At the PBEsol on rescaled r²SCAN geometries level, an isolated 1.43 nm thick (112̄0) slab of Cu₂Al₃ in No. 164 (7 atomic layers) (remark: this method missed its lab check on elements' work functions) shows an electron work function of 4.52 eV.

According to r²SCAN+rVV10, initially clean Au(111) after adsorption of 6.9 O atoms per nm² (0.87 nm² cell) (remark: a rebuilt layer, which a real surface needn't reach; this method missed its lab check on level shifts) has an E_vac − EF of 6.48 eV and a Φ(modified) − Φ(unmodified) of 1.21 eV.

At the rev-vdW-DF2//r²SCAN+rVV10 level, initially clean Ir(100) after adsorption of 0.9 O atoms per nm² (1.18 nm² cell) (remark: r2SCAN+rVV10 missed its lab check on level shifts) shows an E_vac − EF of 5.87 eV and a Φ(modified) − Φ(unmodified) of 0.07 eV.

At the PBEsol on rescaled r²SCAN geometries level, a free-standing 0.68 nm thick (112) film of NbAs in I41md (6 atomic layers, unlike faces with the top one Nb-terminated, with 3.2 H atoms/nm² adsorbed in an ordered layer on the top face) (remark: this method missed its lab check on elements' work functions) shows a WF (avg. of top and bottom faces) of 4.32 eV.

At the rev-vdW-DF2//r²SCAN+rVV10 level, initially clean Ag(100) after adsorption of 3.0 F atoms per nm² (1.33 nm² cell) (remark: r2SCAN+rVV10 missed its lab check on level shifts) shows an E_vac − EF of 5.26 eV and a Φ(modified) − Φ(unmodified) of 0.74 eV.

At the RPBE on rescaled r²SCAN geometries level, an isolated 0.45 nm thick (100) slab of OsAl in No. 221 (3 atomic layers, both faces Al-terminated) (remark: this method missed its lab check on elements' work functions; the relaxation wasn't fully converged) shows an electron work function of 3.63 eV.

According to rev-vdW-DF2, an adlayer of iPr-amd on Al/Cu-terminated η2-CuAl(001) (axes b < c < a) (1.48 nm² cell, iPr-amd: N,N'-diisopropylacetamidinate) (remark: at best metastable in rev-vdW-DF2; may be far too high, as forms that rebuild the surface were set aside) has a Φ at 2.7 adsorbates per nm² of 2.63 eV and an average QTAIM (Bader) charge per adsorbate at 2.7 nm⁻² of -0.94 e.

According to RPBE//r²SCAN+rVV10, O-covered cubic TaN(100) at a coverage of 7.8 O atoms/nm², starting from the clean surface (0.77 nm² cell) (remark: a rebuilt layer, which a real surface needn't reach; r2SCAN+rVV10's magnetism here may be an artefact; the starting surface has a lower form) has an E_vac − EF of 4.06 eV.

At the RPBE on rescaled r²SCAN geometries level, an isolated 1.6 nm thick (110) slab of Ta₂Si in No. 140 (15 atomic layers, both faces Ta-terminated and cut 0.75 Å above the next Si layer) (remark: this method missed its lab check on elements' work functions) shows an electron work function of 3.89 eV.

According to r²SCAN+rVV10, initially clean Rh(111) after adsorption of 1.3 Br atoms per nm² (0.75 nm² cell) (remark: its electronic state is in doubt; r2SCAN+rVV10's magnetism here may be an artefact; this method missed its lab check on level shifts) has an E_vac − EF of 5.08 eV and a Φ(modified) − Φ(unmodified) of -0.17 eV.

According to r²SCAN+rVV10, initially clean Nb(110) after adsorption of 6.5 F atoms per nm² (0.92 nm² cell) (remark: this method missed its lab check on level shifts) has an E_vac − EF of 4.50 eV and a Φ(modified) − Φ(unmodified) of -0.19 eV.

According to r²SCAN, an isolated 3.94 nm thick (0001) slab of Ti in No. 194 (17 atomic layers) (remark: this method missed its lab check on elements' work functions; magnetic here, unlike the bulk, perhaps spuriously) has an electron work function of 3.89 eV.

At the RPBE on rescaled r²SCAN geometries level, an isolated 1.43 nm thick (001) slab of Ru₂Al₃ in No. 139 (10 atomic layers, both faces Al-terminated and cut 1.26 Å above the next Ru layer) (remark: this method missed its lab check on elements' work functions) shows an electron work function of 3.23 eV.

At the RPBE on rescaled r²SCAN geometries level, a freestanding [100]-oriented nanowire, 0.78 nm in diameter, of TiSi₂ in No. 63 (12 atoms per repeat, as Ti4Si8) (remark: this method missed its lab check on elements' work functions) shows an electron work function of 4.01 eV.

According to r²SCAN, an isolated 1.28 nm thick (100) slab of NiSi in No. 62 (20 atomic layers, both faces Si-terminated and cut 0.87 Å above the next Ni layer, with 5.4 N atoms/nm² adsorbed in an ordered layer on the top face) (remark: this method missed its lab check on elements' work functions; partly reconstructed from the ideal cut; magnetic here, unlike the bulk, perhaps spuriously) has a WF (avg. of top and bottom faces) of 5.10 eV.

At the r²SCAN level, an isolated 1.06 nm thick (100) slab of TiN in No. 225 (5 atomic layers, with 5.6 O atoms/nm² adsorbed in an ordered layer on the top face) (remark: this method missed its lab check on elements' work functions; partly reconstructed from the ideal cut) shows a WF (avg. of top and bottom faces) of 4.94 eV.

According to r²SCAN, an isolated 1.1 nm thick (100) slab of CuAl₂ in No. 140 (11 atomic layers, both faces Al-terminated and cut 1.09 Å above the next Al layer, with 3.5 F atoms/nm² adsorbed in an ordered layer on the top face) (remark: this method missed its lab check on elements' work functions; partly reconstructed from the ideal cut) has a WF (avg. of top and bottom faces) of 4.96 eV.